[r²SCAN] ordered Hf0.5Zr0.5O2 in Pc, La replacing Hf adjacent to N replacing O, polar orthorhombic phase, Hf and Zr in alternate (001) planes, charge 0, on the O site with 2 Hf at 2.12 to 2.24 Å and 2 Zr at 2.15 to 2.26 Å, atom: N with 1 O at 1.52 Å, 1 Hf at 2.14 Å, 2 Zr at 2.14 to 2.40 Å and 1 La at 2.50 Å, part of the defect: ground-state Bader charge of N = -0.97 e
[r²SCAN with half a core hole] a-In-Ga-O (cation ratio In:Ga = 2:1), O atom (neighbours In at 2.07 Å (which has 6 O), In at 2.09 Å (6 O), In at 2.13 Å (6 O)), defect-free, quenched sample 7, 1 eV broadening, energy scale calibrated to ZnO's measured peak (remark: such values missed their lab check; a learned potential made the glass): O K-edge XANES onset energy at σ = 0.25 Mb = 531.37 eV, O K-edge XAS intensity-weighted average energy (IWAE, 528–548 eV) = 538.68 eV, photon energy of the 1st of 4 absorption maxima at the oxygen K edge = 533.5 eV, absorption peak position E_peak at the O K edge (peak 2 of 4) = 536.0 eV, O K-edge photoabsorption peak location (no. 3 of 4) = 538.5 eV, O K-edge XAS peak position (4th of 4 peaks) = 545.7 eV
[HSE06-D3(BJ)//r²SCAN+rVV10] fluorinated rutile TiO2(110), with 5.2 terminal F and 5.2 bridging F per nm², etch step *TiF2 + *O + HF(g) + H2O(g) → *TiF2-F + *O-H + H2O(g) (HF splitting its H-F bond over TiF2 and O, with H2O as the proton's relay), at a site where one Ti atom starts bonded to O at 1.86, O at 1.90, O at 1.90, O at 2.02, F at 1.97, F at 1.97 Å, 1.15 nm² cell (remark: not checked against measurements; sensitive to the slab's thickness; the surface is metastable, as it has a lower form): E_coads of both molecules before reaction (negative if bound) = -0.79 eV, energy change of reaction, separated reactants to products after desorption = 0.63 eV
[HSE06 on r²SCAN geometries] amorphous In-Ga-Zn oxide (In:Ga:Zn = 2:1:3), Zn atom (bonded to 3 O; 3.63 Å from the defect) at interstitial H (charge +1; as a hydroxyl; nearest metals Ga at 2.4 Å, In at 2.5 Å, Zn at 2.6 Å, Zn at 2.7 Å and In at 3.2 Å) (remark: such values missed their lab check; a learned potential made the glass; includes a lasting rearrangement of the glass): C_Q(⁶⁷Zn) = 52.2 MHz
[ωB97X-D3(BJ)] gaseous NMe2⁺, singlet, rearranged, cation of: dimethylaminyl radical: zero-point energy = 2.267 eV
[transition-state theory with Eckart tunneling on r²SCAN-D4//ωB97X-D3(BJ)] gas-phase ligand-exchange reaction WH3(O)Cl + SiH4 → WH4(O) + SiH3Cl (remark: not checked against measurements): log₁₀ of the second-order rate constant (cm³ molecule⁻¹ s⁻¹) in the infinite-pressure limit at 100 °C = -24.7, log₁₀ of the second-order rate constant (cm³ molecule⁻¹ s⁻¹) in the infinite-pressure limit at 200 °C = -21.6, log₁₀ of the second-order rate constant (cm³ molecule⁻¹ s⁻¹) in the infinite-pressure limit at 300 °C = -20.0, log₁₀ of the second-order rate constant (cm³ molecule⁻¹ s⁻¹) in the infinite-pressure limit at 400 °C = -18.9
[PBEsol ΔSCF on r²SCAN geometries] monoclinic ZrO2 in P21/c, Ga replacing Zr adjacent to Ta replacing Zr, charge 0, atom: Ga with 6 O at 1.92 to 2.22 Å, part of the defect (remark: such values missed their lab check, which had only other elements): Ga 2p BE shift referenced to the gallium-on-zirconium defect with charge -1 = 0.14 eV
[ωB97X-D3(BJ)] the product complex of the gas-phase protolysis GaClF2 + HCl → GaCl2F + HF, singlet: d(H–F) for the bond formed by the reaction = 0.94 angstrom, H-F Mayer bond order (bond formed by the reaction) = 0.91
[optB86b-vdW on r²SCAN geometries] ZrSi2 in Cmcm, Ti interstitial (remark: not checked against measurements): heat of solution of Ti from bulk titanium = 1.65 eV
[HISS] oxygen vacancy in amorphous indium–tungsten oxide (In:W atomic ratio 5:1) (remark: a learned potential made the glass; not checked against measurements; single trapped electrons weren't searched, and may be lower in hybrids; leaves out sites that trap nothing; at some sites another trap is over 1 eV lower): standard deviation of the (+2/0) charge transition level over sites = 0.52 eV, σ of ε(+2/0) over sites, after any downhill hop at each charge = 0.50 eV, inter-site standard deviation of the ε(+2/0) transition level, same-site charge states = 0.50 eV
[RPBE//rev-vdW-DF2] AlCl3 adsorbed on Al/Sc-terminated Al3Sc(111) precovered with 2.5 (MeCp) per nm², 2.03 nm² cell (remark: the same calculation in rev-vdW-DF2 missed its lab check on clean surfaces; the surface itself rearranges; the layer rearranges into a higher form than its reference, and a lower one may exist; an adsorbed state may be short-lived; it may split as it lands; may include a further rebuilding of the surface; the clean surface's cell may differ in width): adsorption energy difference from the bare surface (positive if weaker) = 1.03 eV
[r²SCAN] AlIr in Pm-3m, vacancy-assisted Na migration, on Ir's site, paired with a vacancy of Ir (remark: not checked against measurements; the ideal crystal is unstable in this method; an upper bound; activation energies built on it missed their lab check): migration barrier in all three dimensions = 5.09 eV, maximum saddle-point energy of the dopant-moving jumps, with the lowest dopant–vacancy pair as zero = 1.92 eV